Calculated properties

Calculations on CaMnAs2 (P4/nmm) with r²SCAN yield a calculated band gap of 0.00 eV. With HSE06, we obtain for Ba2IrO6 (Fm-3m) a calculated band gap of 0.00 eV. Calculations on SnCoMn (Pmmn, no. 59) with r²SCAN yield a calculated band gap of 0.00 eV. With r²SCAN, we obtain for Zn$_{2}$AuTi (F-43m, no. 216) a calculated band gap of 0.00 eV. Calculations on PdFe$_{2}$MgO$_{6}$ (R3, no. 146) with HSE06 yield a calculated band gap of 2.73 eV. Calculations on CeLaN$_{2}$I (P2$_{1}$/m, no. 11) with HSE06 yield a calculated band gap of 2.62 eV. Calculations on Ga$_{2}$HgSeS$_{3}$ (P1, no. 1) with r²SCAN yield a calculated band gap of 1.83 eV. With HSE06, we obtain for CaTiN2 (Pna21) a calculated band gap of 3.10 eV. Calculations on Hf$_{2}$CrK$_{2}$S$_{6}$ (C2/m, no. 12) with HSE06 yield a calculated band gap of 1.49 eV. Calculations on KF (Fm-3m, no. 225) with HSE06 yield a calculated band gap of 8.26 eV. Measurements on KF (Fm-3m) find a band gap of 11.0 eV. With HSE06, we obtain for K$_{2}$Rb$_{2}$F$_{5}$ (Cmce, no. 64) a calculated band gap of 0.06 eV. With HSE06, we obtain for CsN$_{2}$H$_{5}$ (Pnma, no. 62) a calculated band gap of 3.62 eV. With HSE06, we obtain for CdLaRbSe$_{3}$ (Cmcm, no. 63) a calculated band gap of 2.94 eV. With HSE06, we obtain for C$_{17}$H$_{20}$F$_{2}$N$_{4}$O$_{3}$S (P1, no. 1) a calculated band gap of 4.22 eV. Calculations on Li3TmSc2Se6 (C2/m) with r²SCAN (remark: 4f levels left out) yield a calculated band gap of 1.65 eV. With HSE06, we obtain for SnUO (P4/nmm, no. 129) a calculated band gap of 0.00 eV.